{"formula": "chromium heminitride", "sg": "P-31m, #162", "xc": "DFT (r2SCAN)", "spin moment of Cr [μB]": 2.00}
{"formula": "Cr2AlC MAX phase", "sg": "P63/mmc", "xc": "revPBE", "spin moment of Cr [μB]": 0.70, "spin moment of C [μB]": 0.03}
{"formula": "chromous chloride", "sg": "Pnnm, #58", "xc": "revTPSS", "spin moment of Cr [μB]": 3.33, "experimental value": "ordered moment 3.86 μB (distorted rutile, for Cr)"}
{"formula": "yttrium chromate(V)", "sg": "I41/amd, #141", "xc": "BEEF-vdW", "spin moment of Cr [μB]": 0.78}